{"formula": "Ti4CoNi3", "sg": "Amm2", "xc": "r²SCAN+rVV10", "remark": "doubtful: the cell and its end members may not have kept one structure", "alloy formation enthalpy from the Cmcm parent compounds TiCo and TiNi [meV atom⁻¹]": 12.96}